Calculated properties

Within HSE06, Ag on the Al site in w-aluminum nitride (charge -1, spin 1/2, about C3v symmetry, nucleus: N with 3 Al at 1.81 to 1.84 Å and 1 Ag at 2.18 Å, 3.49 Å from the atom with the most spin, mean of 3 alike) is found to have a nitrogen-14 hyperfine interaction tensor eigenvalue closest to zero of -0.32 MHz, a nitrogen-14 hyperfine interaction tensor eigenvalue with the middle absolute value of -0.46 MHz, a ¹⁴N HFC tensor principal value of greatest magnitude of 10.1 MHz and a core polarisation term of the ¹⁴N isotropic HFCC of -3.31 MHz.